Simulation summary

Task: estimate the r²SCAN+D3(BJ) result for a sheet of VSe2 (space group P63/mmc) (2-layer).
Answer: mean nearest-neighbour distance 2.489 Å, vertical distance between the top and bottom atoms 9.360 Å and mean interlayer distance 6.235 Å

Q: What does r²SCAN give for a (100) slab of SrMg2Ir2 (space group I4/mmm) (t_film = 10.9 Å)?
A: The workfunction is 3.75 eV.

Q: What does PBEsol give for the (001) surface of VSi2O6 (space group C2/c) (5.0 Å film)?
A: The total magnetic moment per atom is 0.11 μ_B/atom.

Q: What does PBEsol give for a (0001) slab of Au3Sn3Bi (space group R-3) (t_film = 12.1 Å)?
A: The surface energy γ is 0.47 J/m².